Calculated properties

[r²SCAN] Ti2RuPd (P4/mmm): interband contribution to ε_2 at 3 eV = 24, interband contribution to ε_2 at 5 eV = 13
[r²SCAN] orthorhombic Nb5Pt (Cmmm): interband contribution to ε_2 at 3 eV = 17, interband contribution to ε_2 at 5 eV = 14
[r²SCAN] orthorhombic MgSn (Pmmn): interband contribution to ε_2 at 3 eV = 16, interband contribution to ε_2 at 5 eV = 2.7
[r²SCAN] tetragonal Ir4Zn2GaGe (P4/mmm): interband contribution to ε_2 at 0.5 eV = 12, interband contribution to ε_2 at 0.75 eV = 15, interband contribution to ε_2 at 1 eV = 17, interband contribution to ε_2 at 1.25 eV = 19, interband contribution to ε_2 at 1.5 eV = 19, interband contribution to ε_2 at 2 eV = 17
[r²SCAN] MgNi6Si6 (P6/mmm): interband contribution to ε_2 at 0.5 eV = 51, interband contribution to ε_2 at 0.75 eV = 50, interband contribution to ε_2 at 1 eV = 25, interband contribution to ε_2 at 1.25 eV = 21, interband contribution to ε_2 at 1.5 eV = 24, interband contribution to ε_2 at 2 eV = 17
[r²SCAN] tetragonal Hf2Pd9Zn (P4/mmm): interband contribution to ε_2 at 3 eV = 18, interband contribution to ε_2 at 5 eV = 7.7
[r²SCAN] hexagonal Zr2V3Si (P63/mmc): interband contribution to ε_2 at 3 eV = 17, interband contribution to ε_2 at 5 eV = 11
[r²SCAN] cubic Nb2WMn (Fm-3m): interband contribution to ε_2 at 3 eV = 17, interband contribution to ε_2 at 5 eV = 16
[r²SCAN] tetragonal LaRhAgSn2 (P4/nmm): interband contribution to ε_2 at 3 eV = 8.9, interband contribution to ε_2 at 5 eV = 7.5
[r²SCAN] tetragonal Ti2WGa (P4/mmm): interband contribution to ε_2 at 3 eV = 19, interband contribution to ε_2 at 5 eV = 15
[r²SCAN] rhombohedral LaPd4CuIn2 (R-3m): interband contribution to ε_2 at 3 eV = 8.6, interband contribution to ε_2 at 5 eV = 5.3
[r²SCAN] Sc3Pd5 (Cmmm): interband contribution to ε_2 at 3 eV = 11, interband contribution to ε_2 at 5 eV = 12
[r²SCAN] monoclinic ordered PdIn0.5Al0.5 (P21): interband contribution to ε_2 at 3 eV = 11, interband contribution to ε_2 at 5 eV = 5.9
[r²SCAN] cubic Ca12MgCu6 (Im-3): interband contribution to ε_2 at 0.5 eV = 98, interband contribution to ε_2 at 0.75 eV = 56, interband contribution to ε_2 at 1 eV = 25, interband contribution to ε_2 at 1.25 eV = 14, interband contribution to ε_2 at 1.5 eV = 9.9, interband contribution to ε_2 at 2 eV = 7.3
[r²SCAN] rhombohedral Ca3ZnSc3S8 (R-3m): interband contribution to ε_2 at 0.5 eV = 0.28, interband contribution to ε_2 at 0.75 eV = 0.12, interband contribution to ε_2 at 1 eV = 0.81, interband contribution to ε_2 at 1.25 eV = 0.48, interband contribution to ε_2 at 1.5 eV = 0.19, interband contribution to ε_2 at 2 eV = 0.22
[r²SCAN] tetragonal MgPt4Zn2Ge (P4/mmm): interband contribution to ε_2 at 0.5 eV = 37, interband contribution to ε_2 at 0.75 eV = 35, interband contribution to ε_2 at 1 eV = 20, interband contribution to ε_2 at 1.25 eV = 18, interband contribution to ε_2 at 1.5 eV = 15, interband contribution to ε_2 at 2 eV = 12
[r²SCAN] tetragonal TiTaIn2 (P4/mmm): interband contribution to ε_2 at 0.5 eV = 68, interband contribution to ε_2 at 0.75 eV = 43, interband contribution to ε_2 at 1 eV = 30, interband contribution to ε_2 at 1.25 eV = 21, interband contribution to ε_2 at 1.5 eV = 20, interband contribution to ε_2 at 2 eV = 18
[r²SCAN+rVV10] monoclinic SnIrSe3 (P21/m): interband contribution to ε_2 at 0.5 eV = 7.2, interband contribution to ε_2 at 0.75 eV = 7.4, interband contribution to ε_2 at 1 eV = 12, interband contribution to ε_2 at 1.25 eV = 13, interband contribution to ε_2 at 1.5 eV = 13, interband contribution to ε_2 at 2 eV = 14
[r²SCAN] tetragonal Nb5Rh4Pd (P4/mmm): interband contribution to ε_2 at 3 eV = 18, interband contribution to ε_2 at 5 eV = 14
[r²SCAN] orthorhombic La2Ir2Ag (Immm): interband contribution to ε_2 at 3 eV = 16, interband contribution to ε_2 at 5 eV = 8.0
[r²SCAN] monoclinic AgAu4Ga2 (C2/m): interband contribution to ε_2 at 0.5 eV = 47, interband contribution to ε_2 at 0.75 eV = 38, interband contribution to ε_2 at 1 eV = 50, interband contribution to ε_2 at 1.25 eV = 49, interband contribution to ε_2 at 1.5 eV = 36, interband contribution to ε_2 at 2 eV = 21
[r²SCAN] trigonal CrMnAlC (P-3m1): interband contribution to ε_2 at 0.5 eV = 26, interband contribution to ε_2 at 0.75 eV = 27, interband contribution to ε_2 at 1 eV = 22, interband contribution to ε_2 at 1.25 eV = 27, interband contribution to ε_2 at 1.5 eV = 27, interband contribution to ε_2 at 2 eV = 20
[r²SCAN] Sc2AuZn3 (Pmm2): interband contribution to ε_2 at 3 eV = 8.0, interband contribution to ε_2 at 5 eV = 9.8
[r²SCAN] tetragonal Y2CdGe2 (P4/mbm): interband contribution to ε_2 at 0.5 eV = 23, interband contribution to ε_2 at 0.75 eV = 20, interband contribution to ε_2 at 1 eV = 19, interband contribution to ε_2 at 1.25 eV = 20, interband contribution to ε_2 at 1.5 eV = 19, interband contribution to ε_2 at 2 eV = 20
[r²SCAN] tetragonal Ba5GeSi2 (I4/mcm): interband contribution to ε_2 at 3 eV = 9.7, interband contribution to ε_2 at 5 eV = 5.6
[r²SCAN+U] cubic GdNi7O12 (Im-3): interband contribution to ε_2 at 0.5 eV = 22, interband contribution to ε_2 at 0.75 eV = 15, interband contribution to ε_2 at 1 eV = 10, interband contribution to ε_2 at 1.25 eV = 9.9, interband contribution to ε_2 at 1.5 eV = 8.4, interband contribution to ε_2 at 2 eV = 6.0
[r²SCAN] rhombohedral Ti8C4ON3 (R-3m): interband contribution to ε_2 at 0.5 eV = 39, interband contribution to ε_2 at 0.75 eV = 15, interband contribution to ε_2 at 1 eV = 17, interband contribution to ε_2 at 1.25 eV = 12, interband contribution to ε_2 at 1.5 eV = 7.9, interband contribution to ε_2 at 2 eV = 5.8
[r²SCAN] YCu2GaAl (P4/nmm): interband contribution to ε_2 at 0.5 eV = 53, interband contribution to ε_2 at 0.75 eV = 35, interband contribution to ε_2 at 1 eV = 24, interband contribution to ε_2 at 1.25 eV = 22, interband contribution to ε_2 at 1.5 eV = 19, interband contribution to ε_2 at 2 eV = 7.1
[r²SCAN] triclinic Ca2In5Sn5 (P-1): interband contribution to ε_2 at 3 eV = 9.8, interband contribution to ε_2 at 5 eV = 3.7
[r²SCAN] orthorhombic ScRuPtZn (Pmmm): interband contribution to ε_2 at 3 eV = 17, interband contribution to ε_2 at 5 eV = 8.6
[r²SCAN] orthorhombic Rh6CuGa5 (Cmmm): interband contribution to ε_2 at 3 eV = 13, interband contribution to ε_2 at 5 eV = 4.9
[r²SCAN] tetragonal YbRu2Si2 (I4/mmm): interband contribution to ε_2 at 3 eV = 9.8, interband contribution to ε_2 at 5 eV = 7.8